First-principles data

At the LDA level, Bi2GaIn(001) surface (space group P-4m2) (t_film = 4.7 Å) shows a surface energy of 0.35 J m⁻².
At the PBE+D4 level, In2Ga2Sr(010) surface (space group Imm2) (t_film = 9.8 Å) (remark: doubtful: it includes the strain energy of another functional's geometry) shows a surface energy of 0.65 J m⁻².
According to GGA-PBEsol, Cu2Ni(111) surface (space group Fm-3m) (t_film = 15.9 Å) (remark: doubtful: it includes the strain energy of another functional's geometry) has a surface energy of 1.20 J m⁻².
According to GGA-PBE, C54 TiGe2(100) surface (t_film = 3.7 Å) has a surface energy of 1.35 J m⁻².